{"formula": "cubic KRuO3", "sg": "Pm-3m", "xc": "r2SCAN+SOC", "average DOS within approximately ±0.2 eV of the Fermi level [states/eV per atom]": 0.734}
{"formula": "tetragonal Zr4GaSi", "sg": "I422", "xc": "r2SCAN meta-GGA", "average DOS within approximately ±0.2 eV of the Fermi level [states/eV per atom]": 0.703}
{"formula": "W5RuNi2", "sg": "P-4m2", "xc": "HSE06 hybrid DFT", "average DOS within approximately ±0.2 eV of the Fermi level [states/eV per atom]": 0.539}
{"formula": "monoclinic AuAg2S2", "sg": "C2/m", "xc": "HSE06 hybrid DFT", "average DOS within approximately ±0.2 eV of the Fermi level [states/eV per atom]": 0.105}
{"formula": "orthorhombic LaPdPb2", "sg": "Cmcm", "case": "with the lattice vectors of LaPdSn2", "xc": "HSE12+SOC", "remark": "doubtful: the k-mesh, or the interpolation on it, may be too coarse", "average DOS within approximately ±0.2 eV of the Fermi level [states/eV per atom]": 0.327}
{"formula": "orthorhombic Lu2ZnNi2", "sg": "Immm", "case": "-4.5% strain applied along the [100] axis", "xc": "r2SCAN+SOC", "average DOS within approximately ±0.2 eV of the Fermi level [states/eV per atom]": 0.681}
{"formula": "tetragonal Hf8Zn", "sg": "I4/mmm", "xc": "r2SCAN meta-GGA", "average DOS within approximately ±0.2 eV of the Fermi level [states/eV per atom]": 0.873}
{"formula": "tetragonal Ba2FeZnN", "sg": "P4/mmm", "xc": "SCAN+rVV10", "remark": "not the ground state; doubtful", "average DOS within approximately ±0.2 eV of the Fermi level [states/eV per atom]": 0.670}
{"formula": "MnPt2PdCo2", "sg": "P4mm", "xc": "HSE06 hybrid DFT", "average DOS within approximately ±0.2 eV of the Fermi level [states/eV per atom]": 0.336, "degree of spin polarisation around E_F [%]": -34.96, "maximum local spin moment [μ_B]": 3.867}
{"formula": "cubic SrMoS3", "sg": "Pm-3m", "case": "at p = 4.5 GPa", "xc": "DFT-LDA", "average DOS within approximately ±0.2 eV of the Fermi level [states/eV per atom]": 0.464}
{"formula": "orthorhombic Y2Rh2Co", "sg": "Immm", "case": "at p = 15 GPa", "xc": "DFT-LDA", "average DOS within approximately ±0.2 eV of the Fermi level [states/eV per atom]": 0.983, "degree of spin polarisation around E_F [%]": -41.29, "maximum local spin moment [μ_B]": 0.680}
{"formula": "Au2In2Sb", "sg": "P3m1", "xc": "HSE06 hybrid DFT", "average DOS within approximately ±0.2 eV of the Fermi level [states/eV per atom]": 0.326}